NiPt$_{2}$Co (P4/mmm, No. 123)
functional: HSE06 hybrid DFT
cell volume per atom: 13.7 Å3/atom

SnPb$_{2}$SiO$_{8}$ (Cmmm, No. 65)
functional: GGA-PBEsol
cell volume per atom: 11.9 Å3/atom

Ca2ScTaO6 (R-3)
functional: SevenNet-0 (machine-learned potential)
E$_{f}$: -3.23 eV/atom

Co2N (Pnnm), +1.8% shear strain between [010] and [100]
functional: GGA-PBEsol
N(E) within ~0.2 eV of E$_{F}$: 0.876 states/eV per atom
E$_{strain}$: 1.434 meV atom⁻¹
shear component of the stress tensor: 2.903 GPa

MgCd$_{2}$Zn$_{4}$O$_{7}$ (R3m, No. 160)
functional: GGA-PBEsol
calculated smallest direct gap: 0.167 eV

P2SSe2 (R-3m)
functional: rVV10
cell volume per atom: 20.9 Å3/atom

Cu$_{2}$SnSiO$_{6}$ (Pmm2, No. 25), [100]–[010] shear strain: +1.5%
functional: HSE06 hybrid DFT
remark: not the ground state
largest atomic spin magnetic moment: 0.773 μ_B
E$_{strain}$: 0.160 meV atom⁻¹
shear component of the stress tensor: 0.256 GPa

AgLi$_{2}$LaP$_{2}$ (P$\bar{3}$m1, No. 164)
functional: evGW0@r2SCAN
calculated E$_{g}$: 0.68 eV